DFT results

1. product complex of the gas-phase silylation Ru(Me-amd)2(CO)2 + SiH4 → Ru(Me-amd)(SiH3)(CO)2 + HMe-amd, singlet; HMe-amd: N,N'-dimethylacetamidine, Me-amd: N,N'-dimethylacetamidinate: ωB97X-D3(BJ) hydrogen–nitrogen distance for the bond that the reaction forms 1.02 Å, MBO(H–N) for the bond formed during the reaction 0.93
2. gas-phase addition pathway from RuOF4 + NH3 to Ru(NH2)(OH)F4: ωB97X-D3(BJ) (remark: spin-contaminated) product H-N distance for the bond that was broken 3.35 Å, MBO of the broken H–N bond in the product 0.00, interatomic distance R(Ru-N) of the newly created bond in the product 2.03 Å, Mayer's bond order for the new ruthenium-nitrogen bond in the reaction product 0.67, interatomic distance R(H-O) of the newly created bond in the product 0.97 Å, Mayer's bond order for the new hydrogen-oxygen bond in the reaction product 0.93
3. [C6H5NH2···SiH(NH2)3]‡ transition state on the gas-phase pathway to H2 + Si(NH2)3(NHC6H5), singlet path; second reactant: a molecular model of a hydride on nitride; surface modeled: silicon nitride: ωB97X-D3(BJ) interatomic distance R(H-N) of the cleaving bond 1.20 Å, Mayer bond order of the scissile hydrogen–nitrogen bond 0.47, interatomic distance R(Si-H) of the cleaving bond 1.92 Å, Mayer bond order of the scissile silicon–hydrogen bond 0.48, forming-bond distance r(H–H) 1.16 Å, Mayer bond order of the forming H-H bond 0.42
4. product complex of the gas-phase reaction Si(CH3)3(NHSi(CH3)3) + Si(OH)(NH2)3 → Si(CH3)3(OSi(NH2)3) + Si(CH3)3(NH2), singlet; second reactant: a molecular model of a silanol on nitride; surface modeled: silicon nitride: ωB97X-D3(BJ) hydrogen–nitrogen distance for the bond that the reaction forms 1.01 Å, MBO(H–N) for the bond formed during the reaction 0.94
5. gas-phase reaction HN(CH3)2 + cyclo[OSiH2OSiH2] → CH3N(CH3)SiH2OSiH2OH, second reactant: a molecular model of a siloxane ring of two Si; surface modeled: silica: ωB97X-D3(BJ) product H-N distance for the bond that was broken 4.39 Å, MBO of the broken H–N bond in the product 0.00, interatomic distance R(H-O) of the newly created bond in the product 0.96 Å, Mayer's bond order for the new hydrogen-oxygen bond in the reaction product 0.94, interatomic distance R(Si-N) of the newly created bond in the product 1.70 Å, Mayer's bond order for the new silicon-nitrogen bond in the reaction product 1.19
6. the reactant complex of the gas-phase protolysis Rh(Me-amd)(CO)2 + HCl → RhCl(CO)2 + HMe-amd, singlet; HMe-amd: N,N'-dimethylacetamidine, Me-amd: N,N'-dimethylacetamidinate: ωB97X-D3(BJ) hydrogen–nitrogen distance for the bond that the reaction forms 1.72 Å, MBO(H–N) for the bond formed during the reaction 0.06
7. gas-phase addition pathway from OsO4 + NH3 to OsO3(NH2)(OH): ωB97X-D3(BJ) product H-N distance for the bond that was broken 3.17 Å, MBO of the broken H–N bond in the product 0.00, interatomic distance R(Os-N) of the newly created bond in the product 1.92 Å, Mayer's bond order for the new osmium-nitrogen bond in the reaction product 1.13, interatomic distance R(H-O) of the newly created bond in the product 0.97 Å, Mayer's bond order for the new hydrogen-oxygen bond in the reaction product 0.95
8. reactant complex of the gas-phase reaction Si(CH3)3(N(CH3)2) + HOSiH2OSiH2OH → Si(CH3)3(OSiH2OSiH2OH) + HN(CH3)2, singlet; second reactant: a molecular model of a pair of neighbouring silanols; surface modeled: silica: ωB97X-D3(BJ) hydrogen–nitrogen distance for the bond that the reaction forms 1.72 Å, MBO(H–N) for the bond formed during the reaction 0.12
9. gas-phase reaction MoOF4 + cyclo[NHSiH2NHSiH2] → MoO(cyclo[NSiH2NHSiH2])F3 + HF, second reactant: a molecular model of a silazane ring of two Si; surface modeled: silicon nitride: ωB97X-D3(BJ) (remark: a structure keeps a stray imaginary mode) bond distance d(H–N) (reactant 2, reacting bond) 1.00 Å, H–N Mayer bond order in the second reactant (reacting bond) 0.96
10. the gas-phase reaction NH3 + Si(OH)3(Si(OH)3) → SiH(OH)3 + Si(OH)3(NH2), second reactant: a molecular model of an oxygen vacancy, which is an Si-Si bond; surface modeled: silica: ωB97X-D3(BJ) length of the reacting H–N bond in the first reactant 1.01 Å, BO_Mayer(H–N) of the reacting bond in reactant 1 1.00, length of the Si-Si bond of the second reactant that undergoes reaction 2.32 Å, Mayer bond order of the reacting Si–Si bond in the second reactant 0.88, partial atomic charge (Hirshfeld) on the reacting silicon of the second reactant 0.42 e
11. product complex for NH3 + Si(OCH3)(OSiH3)3 → Si(OH)(OSiH3)3 + CH3NH2 in the gas phase, singlet; second reactant: a molecular model of a methoxy group; surface modeled: silica: ωB97X-D3(BJ) H–N separation for the bond that undergoes scission in the reaction 1.76 Å, MBO of the H–N bond that breaks in the reaction 0.12, C–O separation for the bond that undergoes scission in the reaction 3.40 Å, MBO of the C–O bond that breaks in the reaction 0.00, hydrogen–oxygen distance for the bond that the reaction forms 1.00 Å, MBO(H–O) for the bond formed during the reaction 0.86
12. NH3 + cyclo-(NHSiH2NHSiH2) → NH2SiH2NHSiH2NH2 transition state (gas phase), singlet path; second reactant: a molecular model of a silazane ring of two Si; surface modeled: silicon nitride: ωB97X-D3(BJ) interatomic distance R(H-N) of the cleaving bond 1.17 Å, Mayer bond order of the scissile hydrogen–nitrogen bond 0.65, interatomic distance R(Si-N) of the cleaving bond 2.18 Å, Mayer bond order of the scissile silicon–nitrogen bond 0.49, r_H–N (forming bond) 1.46 Å, Mayer bond index for the forming H-N bond 0.31